| compound | case | functional | remark | mean effective co-ordination number of neodymium | mean Nd–ligand bond length [Å] | average Bader effective charge of Nd [e] | shortest Nd–Nd distance [Å] | nearest oxygen vacancy–neodymium distance [Å] | average change in bond vectors far from the dopants [Å] |
|---|---|---|---|---|---|---|---|---|---|
| free-standing ZrO$_{2}$ slab (parent phase: monoclinic P21/c, orientation: (001), cation layers: 6) | 2 Nd_Zr and 1 V_O in a bare 2×1 cell of 54 Å², dopants in the first subsurface cation layer | r2SCAN+rVV10 | not checked against measurements; includes a lasting rearrangement of the host | 6.35 | 2.390 | 2.19 | 4.71 | 1.99 | 0.02 |